Computed values

- HfZrSi2 (Pmc21): PBE volume 17 Å³/atom